compound  method  spin magnetic moment of Cr [μB]
A15 Cr₃Si  RPBE  0.00